When Ba2SrIn2O6 [I4/mmm] is calculated with HSE06 hybrid DFT, the ε_∞ is 3.88, the n is 1.97, the optical birefringence is 0.062, the sub-gap reflectivity R is 0.107 and the electronic polarizability is 21.3 Å³ per formula unit. When Cu2ZnSiS4 [Pmn21] is calculated with r2SCAN meta-GGA, the specific heat c_v at 298 K is 0.501 J/g·K. When Zr2FeNiSb2 [I-42d] (at 300 kelvin) is calculated with r2SCAN meta-GGA, the frequency ω at which the normalized cumulative κ_L reaches 50% is 93 1/cm and the frequency ω at which the normalized cumulative κ_L reaches 90% is 167 1/cm. When Ba2InIrO6 [Fm-3m] is calculated with r2SCAN meta-GGA (remark: has imaginary modes; without LO-TO splitting), the ω_max(Γ) is 771 1/cm. When hole-type charge carriers in KBiP2S6 [P21] is calculated with r2SCAN + spin-orbit coupling, the maximum power factor divided by relaxation time at room temperature is 5.6 ×10¹⁰ W/(m K² s), the maximum power factor divided by relaxation time at 600 K is 8.7 ×10¹⁰ W/(m K² s) and the maximum power factor divided by relaxation time at 900 K is 10 ×10¹⁰ W/(m K² s). When MgMn5O8 [I-4m2] is calculated with r2SCAN+U, the 1D u_rms(Mg) at 298 K is 0.075 angstrom, the 1D u_rms(Mn) at 298 K is 0.071 angstrom and the 1D u_rms(O) at 298 K is 0.078 angstrom. We ran r2SCAN meta-GGA on Li2Si2O5 [Ccc2] and found that its square root of the a-axis mean-square displacement of Li at 298 K is 0.103 angstrom, its √⟨u_b²⟩ of Li at 298 K is 0.106 angstrom, its root-mean-square displacement of lithium along the c axis at 298 K is 0.109 angstrom, its square root of the a-axis mean-square displacement of Si at 298 K is 0.070 angstrom, its √⟨u_b²⟩ of Si at 298 K is 0.070 angstrom and its root-mean-square displacement of silicon along the c axis at 298 K is 0.066 angstrom. When ZnBe2Te3 [Cc] is calculated with r2SCAN meta-GGA (remark: signs depend on the cell's orientation), the r42 Pockels coefficient is 0.62 pm/V, the r13 Pockels coefficient is 0.61 pm/V, the r53 Pockels coefficient is -0.07 pm/V and the r31 Pockels coefficient is 0.06 pm/V. We ran r2SCAN+rVV10 on Ba2OBr2 [Ibam] and found that its barium phonon band centre is 94 1/cm, its oxygen phonon band centre is 320 1/cm and its bromine phonon band centre is 82 1/cm. We ran r2SCAN meta-GGA on Ba2SrHf2O7 [I4/mmm] (remark: has imaginary modes) and found that its most negative phonon frequency is -96 1/cm, its max. phonon frequency is 834 1/cm and its highest Γ-point LO phonon wavenumber is 771 1/cm. When KCdZn2(BO3)2F [P-31c] is calculated with r2SCAN meta-GGA, the root-mean-square displacement of boron along the c axis at 298 K is 0.100 angstrom, the rms displacement of B perpendicular to c at 298 K is 0.076 angstrom, the root-mean-square displacement of oxygen along the c axis at 298 K is 0.138 angstrom, the rms displacement of O perpendicular to c at 298 K is 0.082 angstrom, the root-mean-square displacement of fluorine along the c axis at 298 K is 0.093 angstrom and the rms displacement of F perpendicular to c at 298 K is 0.185 angstrom. We ran r2SCAN+U on FeB2O4 [P-1] and found that its 1D u_rms(Fe) at 298 K is 0.071 angstrom, its 1D u_rms(B) at 298 K is 0.063 angstrom and its 1D u_rms(O) at 298 K is 0.065 angstrom. When Tl2CdSnTe4 [I-42m] is calculated with r2SCAN + spin-orbit coupling (remark: The undoped crystal's own electrons and holes change the coefficient by 10 μV/K or more up to 10¹⁸ per cm³ at 600 K and up to 10¹⁹ at 900 K, and the second set's often at heavier doping and lower temperature too. Those values, of which some even have their sign reversed, hang on the gap, and on giving electrons and holes the same relaxation time. r2SCAN usually makes a gap too narrow. HSE06 gives these bands a gap of 0.68 eV), the S (undoped, 300 K) is -340 μV K⁻¹, the S (undoped, 600 K) is -187 μV K⁻¹ and the S (undoped, 900 K) is -137 μV K⁻¹. We ran r2SCAN + spin-orbit coupling on electron carriers in Ba2PN3 [P-1] and found that its S at carrier concentration 1e+18 cm⁻³ and T = 600 K is -638 μV K⁻¹, its S at carrier concentration 1e+19 cm⁻³ and T = 600 K is -441 μV K⁻¹, its S at carrier concentration 1e+20 cm⁻³ and T = 600 K is -251 μV K⁻¹ and its S at carrier concentration 1e+21 cm⁻³ and T = 600 K is -99 μV K⁻¹. When Sb2AsSe2 [C2/m] is calculated with r2SCAN and r2SCAN+rVV10, the maximum polar-mode LO frequency ω_LO is 230 1/cm. We ran r2SCAN meta-GGA on ZrCuSiAs-type LaZnAsO [P4/nmm] and found that its mean La on-site force constant is 172 N/m, its mean Zn on-site force constant is 73 N/m, its mean As on-site force constant is 111 N/m and its mean O on-site force constant is 133 N/m.